Computed values

1. GaP (space group F-43m), 1/2[1-10](111) slip, shuffle set, ε_xx = ε_yy = −2% with x and y in the slip plane: HSE06 on r2SCAN geometries (remark: not checked against measurements) unstable stacking energy, atoms relaxed only perpendicular to the fault plane 1532 mJ/m²
2. RuAl (space group Pm-3m), slip by 1/2[1-11] on (110), under 3% compressive strain along the plane's normal, counting the work against that constant stress: PBEsol on r2SCAN geometries (remark: not checked against measurements) γ_usf, relaxed parallel as well as perpendicular to the slip plane 1206 mJ/m²